PBEsol on HSE06 geometries run on cubic BN, vacancy-C pair (V_N–C_N), charge +1, spin 1/2, about Cs symmetry, nucleus: B with 3 N at 1.50 Å, with the most spin finished: isotropic component of the boron-11 hyperfine interaction = 22.4 MHz, ¹¹B anisotropic hyperfine constant b (A∥ = a + 2b) = 12.8 MHz, e²qQ/h for ¹¹B = 2.99 MHz, atomic spin population (Voronoi partitioning) = 0.215 electrons